Calculated properties

Ta2Nb2Tc (space group I4/mmm) was studied in DFT (r2SCAN), where its volume equals 17.1 Å³/atom.